Computed values

pristine cubic TaN(100), distorted, reaction Hacac → acac* + H* (by O-H scission, with the H going to the surface's N; Hacac = acetylacetone (enol)), in-plane cell area 1.54 nm²; r²SCAN+rVV10 (remark: a structure isn't fully relaxed; its electronic state is in doubt; the ideal slab's distortion is peculiar to this cell); Bader partial charge on the reacting Ta atom in the transition-state structure: 1.99 e; Bader partial charge on the reacting N atom in the transition-state structure: -1.58 e; Bader partial charge on the reacting O atom in the transition-state structure: -1.12 e; Bader partial charge on the reacting H atom in the transition-state structure: 0.55 e